Calculated properties

| Formula | Case | Theory | Remark | Result |
|---|---|---|---|---|
| gaseous NbF2Cl⁺ | doublet, cation of: chlorodifluoroniobium | ωB97X-D3(BJ) | - | niobium–fluorine distance (centre to ligand) 1.800 Å; Nb–Cl distance 2.185 Å; ∠Cl–Nb–F 116 °; F–Nb–F angle 122 ° |
| bimolecular gas-phase insertion step SiH2 + NbF5 → Nb(SiH2F)F4 | - | ωB97X-D3(BJ) | - | r(Nb–F) of the reacting bond in the first reactant 1.87 Å; MBO of the reacting Nb–F bond in reactant 1 0.93; net charge on the Nb atom in reactant 1 by Hirshfeld partitioning 1.16 e |
| initial complex of NbF5 with SiH2Cl2 on the gas-phase ligand-exchange pathway to NbHF4 + SiHCl2F | singlet | ωB97X-D3(BJ) | - | length of the Nb–F bond that is cleaved in the reaction 1.89 Å; Nb–F Mayer BO (bond cleaved in the reaction) 0.84; length of the Si–H bond that is cleaved in the reaction 1.47 Å; Si–H Mayer BO (bond cleaved in the reaction) 0.95; distance between the Nb and H atoms that become bonded in the reaction 3.90 Å; MBO(Nb–H) for the bond formed during the reaction 0.00 |
| product complex for the gas-phase abstraction reaction NbF5 + SiH3 → NbF4 + SiH3F | doublet | ωB97X-D3(BJ) | - | length of the Nb–F bond that is cleaved in the reaction 2.34 Å; Nb–F Mayer BO (bond cleaved in the reaction) 0.16; distance between the Si and F atoms that become bonded in the reaction 1.65 Å; MBO(Si–F) for the bond formed during the reaction 0.84 |
| gaseous NbFCl3 | name: trichlorofluoroniobium | ωB97X-D3(BJ) | - | Nb–F distance 1.847 Å; niobium–chlorine distance (centre to ligand) 2.270 Å; min ∠Cl-Nb-Cl 105 °; largest Cl–Nb–Cl bond angle 112 °; smallest Cl–Nb–F bond angle 105 °; max. bond angle Cl-Nb-F 124 ° |
| product complex of the gas-phase ligand exchange NbF5 + Al(N(CH3)2)3 → Nb(N(CH3)2)F4 + Al(N(CH3)2)2F | singlet | ωB97X-D3(BJ) | - | length of the Nb–F bond that is cleaved in the reaction 4.19 Å; Nb–F Mayer BO (bond cleaved in the reaction) 0.00; length of the Al–N bond that is cleaved in the reaction 1.93 Å; Al–N Mayer BO (bond cleaved in the reaction) 0.61; distance between the Nb and N atoms that become bonded in the reaction 2.20 Å; MBO(Nb–N) for the bond formed during the reaction 0.60 |
| the product complex of the gas-phase ligand exchange NbF5 + AlH(CH3)2 → NbHF4 + Al(CH3)2F | singlet | ωB97X-D3(BJ) | - | length of the Nb–F bond that is cleaved in the reaction 2.10 Å; Nb–F Mayer BO (bond cleaved in the reaction) 0.39; length of the Al–H bond that is cleaved in the reaction 3.98 Å; Al–H Mayer BO (bond cleaved in the reaction) 0.00; distance between the Nb and H atoms that become bonded in the reaction 1.72 Å; MBO(Nb–H) for the bond formed during the reaction 0.98 |
| gaseous NbF⁻ | quartet, anion of: niobium monofluoride | ωB97X-D3(BJ) | a ground state's spin is unsure | Nb–F distance 1.932 Å |
| gas-phase conversion of NbF5 to Nb(OOH)F4 via protonolysis by H2O2 with release of HF | - | ωB97X-D3(BJ) | - | r(Nb–F) of the reacting bond in the first reactant 1.87 Å; MBO of the reacting Nb–F bond in reactant 1 0.93; net charge on the Nb atom in reactant 1 by Hirshfeld partitioning 1.16 e; H–O bond length (reacting bond, second reactant) 0.97 Å; BO_Mayer(H–O) of the reacting bond in reactant 2 0.98 |
| bimolecular gas-phase insertion step SiF2 + NbF5 → Nb(SiF3)F4 | - | ωB97X-D3(BJ) | - | Nb–F distance in the product (broken bond) 3.47 Å; Mayer bond index for the cleaved Nb-F bond in the product 0.02; new Nb–Si bond length in the product 2.61 Å; Mayer bond order (MBO) of the newly formed Nb–Si bond in the product 0.93; new Si–F bond length in the product 1.59 Å; Mayer bond order (MBO) of the newly formed Si–F bond in the product 1.17 |
| reactant-side complex along the gas-phase abstraction path from NbF5 + CH3 to NbF4 + CH3F | doublet | ωB97X-D3(BJ) | - | length of the Nb–F bond that is cleaved in the reaction 1.86 Å; Nb–F Mayer BO (bond cleaved in the reaction) 0.94; distance between the C and F atoms that become bonded in the reaction 2.98 Å; MBO(C–F) for the bond formed during the reaction 0.00 |
| gaseous NbF2Cl2 | name: dichlorodifluoroniobium | ωB97X-D3(BJ) | - | niobium–fluorine distance (centre to ligand) 1.851 Å; niobium–chlorine distance (centre to ligand) 2.277 Å; Cl–Nb–Cl angle 110 °; ∠Cl–Nb–F 105 °; F–Nb–F angle 128 ° |
| NbF5 + SiH2Cl2 → NbClF4 + SiH2ClF ligand-exchange transition state in the gas phase | singlet path | ωB97X-D3(BJ) | - | bond-breaking Nb···F distance 2.11 Å; breaking-bond Nb-F MBO 0.35; bond-breaking Si···Cl distance 2.42 Å; breaking-bond Si-Cl MBO 0.55; length of the developing niobium–chlorine bond 2.47 Å; Mayer bond order of the forming Nb-Cl bond 0.66 |
| homogeneous gas-phase silylation step NbF5 + SiHCl3 → Nb(SiCl3)F4 + HF | - | ωB97X-D3(BJ) | - | r(Nb–F) of the reacting bond in the first reactant 1.87 Å; MBO of the reacting Nb–F bond in reactant 1 0.93; net charge on the Nb atom in reactant 1 by Hirshfeld partitioning 1.16 e; H–Si bond length (reacting bond, second reactant) 1.47 Å; BO_Mayer(H–Si) of the reacting bond in reactant 2 0.94 |
| gas-phase ligand-exchange intermediate (reactants NbF5 + BH3, products NbHF4 + BH2F) | singlet, with both the old and the new bonds | ωB97X-D3(BJ) | - | length of the Nb–F bond that is cleaved in the reaction 2.09 Å; Nb–F Mayer BO (bond cleaved in the reaction) 0.38; length of the B–H bond that is cleaved in the reaction 1.32 Å; B–H Mayer BO (bond cleaved in the reaction) 0.53; distance between the Nb and H atoms that become bonded in the reaction 1.94 Å; MBO(Nb–H) for the bond formed during the reaction 0.43 |
| NbF5 + SiH2Cl2 → NbClF4 + SiH2ClF (gas-phase ligand exchange) | - | ωB97X-D3(BJ) | - | r(Nb–F) of the reacting bond in the first reactant 1.87 Å; MBO of the reacting Nb–F bond in reactant 1 0.93; net charge on the Nb atom in reactant 1 by Hirshfeld partitioning 1.16 e; Si–Cl bond length (reacting bond, second reactant) 2.04 Å; BO_Mayer(Si–Cl) of the reacting bond in reactant 2 1.18; Hirshfeld atomic charge q(Si) in the second reactant 0.35 e |